DFT results

We ran rMS-RPBEl on VPb2O4 in I4/mmm and found that its DOS near E_F (about ±0.2 eV) is 0.223 states/eV per atom, its spin polarisation near the Fermi level is 99.79 % and its highest spin magnetic moment among all atomic sites is 1.075 Bohr magnetons.
We ran rev-vdW-DF2 on In2Hg2Sr in I4/mmm and found that its DOS near E_F (about ±0.2 eV) is 0.393 states/eV per atom.
When rock-salt TaC in Fm-3m (+3% [111] uniaxial strain, lateral dimensions fixed) is calculated with r2SCAN, the DOS near E_F (about ±0.2 eV) is 0.310 states/eV per atom, the mean carrier speed at the Fermi energy is 9.667 10⁵ m/s, the elastic strain energy is 17.11 meV atom⁻¹ and the longitudinal stress in uniaxial tension (+) or compression (−) is 16.30 GPa.
We ran HSE06 on RuCu3 in I4/mmm and found that its DOS near E_F (about ±0.2 eV) is 0.807 states/eV per atom and its mean carrier speed at the Fermi energy is 2.459 10⁵ m/s.
When ZnBaSi3 in I4mm (with the lattice vectors of BaZnAl3) is calculated with WC, the DOS near E_F (about ±0.2 eV) is 0.444 states/eV per atom.
When ScGaSeTe2 in R-3m is calculated with optB88-vdW, the DOS near E_F (about ±0.2 eV) is 0.343 states/eV per atom.
We ran mBEEF on RhMoNbTa in F-43m and found that its DOS near E_F (about ±0.2 eV) is 0.946 states/eV per atom and its mean carrier speed at the Fermi energy is 3.633 10⁵ m/s.
When ordered Cd0.5Zn0.5Ga3 in P4/mmm is calculated with vdW-DF3-opt1, the DOS near E_F (about ±0.2 eV) is 0.366 states/eV per atom.
When NiRuY2 in P4/mmm is calculated with MS-B86bl, the DOS near E_F (about ±0.2 eV) is 0.447 states/eV per atom.
When NiBa2Ge in R3m is calculated with BEEF-vdW, the DOS near E_F (about ±0.2 eV) is 0.840 states/eV per atom and the mean carrier speed at the Fermi energy is 2.466 10⁵ m/s.
When Ti2MoSi2 in C2/m (on the lattice of Ti2MoAl2) is calculated with PBEsol, the DOS near E_F (about ±0.2 eV) is 0.997 states/eV per atom, the unscreened plasma energy averaged over polarisation directions is 3.728 eV and the (ρλ)_avg over directions is 11.44 10⁻¹⁶ Ω m².
We ran PBEsol on Ni2PtSc in P4/mmm (at p = 10 GPa) and found that its DOS near E_F (about ±0.2 eV) is 0.936 states/eV per atom, its mean carrier speed at the Fermi energy is 2.530 10⁵ m/s, its spin polarisation near the Fermi level is -19.32 % and its highest spin magnetic moment among all atomic sites is 0.137 Bohr magnetons.
When TiZrSi in P-62m is calculated with r²SCAN-L, the DOS near E_F (about ±0.2 eV) is 0.646 states/eV per atom.
We ran HSE12 on LaCoNiP2 in I-4m2 (-1% biaxial strain in the (001) plane) (remark: doubtful: it relaxed to a cell whose proportions differ from the given one's by over 8%) and found that its DOS near E_F (about ±0.2 eV) is 0.285 states/eV per atom, its spin polarisation near the Fermi level is 1.75 %, its highest spin magnetic moment among all atomic sites is 1.841 Bohr magnetons, its elastic strain energy is 1.891 meV atom⁻¹ and its mean in-plane stress (negative in compression) is -1.873 GPa.
We ran PBEsol on AlB2-type TaB2 and found that its DOS near E_F (about ±0.2 eV) is 0.335 states/eV per atom and its mean carrier speed at the Fermi energy is 8.822 10⁵ m/s.
We ran HSE06 on ScS in P-6m2 and found that its DOS near E_F (about ±0.2 eV) is 1.116 states/eV per atom and its mean carrier speed at the Fermi energy is 2.773 10⁵ m/s.
We ran PBEsol on Y2La3Mg in P4/mmm and found that its DOS near E_F (about ±0.2 eV) is 1.424 states/eV per atom.
We ran optB88-vdW on TiAl3-type Pd3V (+2% biaxial strain parallel to (001)) and found that its DOS near E_F (about ±0.2 eV) is 0.886 states/eV per atom, its mean carrier speed at the Fermi energy is 2.784 10⁵ m/s, its spin polarisation near the Fermi level is 39.99 % and its highest spin magnetic moment among all atomic sites is 0.688 Bohr magnetons.
We ran SOGGA11 on Sn3ZnSr in I4mm and found that its DOS near E_F (about ±0.2 eV) is 0.378 states/eV per atom.
We ran LDA+SOC on AlTe in Fm-3m (uniaxially strained by +1.5% along [001]) and found that its DOS near E_F (about ±0.2 eV) is 0.453 states/eV per atom and its mean carrier speed at the Fermi energy is 9.547 10⁵ m/s.
We ran GAM on B2 W0.5Mo0.5 and found that its DOS near E_F (about ±0.2 eV) is 0.489 states/eV per atom, its mean carrier speed at the Fermi energy is 5.840 10⁵ m/s and its relative energy vs. the Cmmm polymorph is -9.65 meV atom⁻¹.
We ran LDA on Ag2Ca in Imma (-1.5% biaxial strain parallel to (010)) and found that its DOS near E_F (about ±0.2 eV) is 0.371 states/eV per atom, its elastic strain energy is 4.660 meV atom⁻¹ and its mean in-plane stress (negative in compression) is -2.446 GPa.
We ran r2SCAN on CaZn2P in Cm (remark: doubtful) and found that its DOS near E_F (about ±0.2 eV) is 0.291 states/eV per atom, its mean carrier speed at the Fermi energy is 5.892 10⁵ m/s, its G_H is 14.88 GPa, its Young's modulus E in the Hill approximation is 41.37 GPa, its unscreened plasma energy averaged over polarisation directions is 3.890 eV and its (ρλ)_avg over directions is 22.49 10⁻¹⁶ Ω m².
When ordered Si0.5Ge0.5 in R3 (at p = 2.5 GPa) is calculated with r2SCAN, the DOS near E_F (about ±0.2 eV) is 0.082 states/eV per atom.
We ran LDA on Al5Mo3 in Cmmm (with the lattice vectors of Ta3Al5) and found that its DOS near E_F (about ±0.2 eV) is 0.780 states/eV per atom.
We ran PBEsol on W4Ta in R-3m (+2% biaxial strain parallel to (11-20)) and found that its DOS near E_F (about ±0.2 eV) is 0.389 states/eV per atom, its elastic strain energy is 17.98 meV atom⁻¹ and its mean in-plane stress (negative in compression) is 8.832 GPa.
We ran LDA on MgHfAu2 in Fm-3m (on the lattice of MgHfPd2) and found that its DOS near E_F (about ±0.2 eV) is 0.445 states/eV per atom and its mean carrier speed at the Fermi energy is 6.835 10⁵ m/s.
We ran vdW-DF3-opt2 on Pt2B in P6_3/mmc (strained +1.12% in shear between [0001] and [11-20]) and found that its DOS near E_F (about ±0.2 eV) is 0.575 states/eV per atom, its elastic strain energy is -0.068 meV atom⁻¹ and its stress in shear is -0.068 GPa.
We ran TM on PbCuSc in F-43m and found that its DOS near E_F (about ±0.2 eV) is 0.182 states/eV per atom and its mean carrier speed at the Fermi energy is 4.253 10⁵ m/s.
When ZrAl2Ga in P4/mmm (on the lattice of ZrZn2Ga) is calculated with LDA, the DOS near E_F (about ±0.2 eV) is 0.445 states/eV per atom and the mean carrier speed at the Fermi energy is 7.210 10⁵ m/s.
We ran WC on SnTiGe2Te2 in P4mm (+2.4% uniaxial strain along [001], other dimensions held) and found that its DOS near E_F (about ±0.2 eV) is 0.457 states/eV per atom.
We ran HSE06 on MnGa in Cmcm (+3.6% shear strain between [100] and [010]) and found that its DOS near E_F (about ±0.2 eV) is 0.433 states/eV per atom, its spin polarisation near the Fermi level is -46.50 %, its highest spin magnetic moment among all atomic sites is 4.063 Bohr magnetons, its elastic strain energy is 1.045 meV atom⁻¹ and its stress in shear is 0.650 GPa.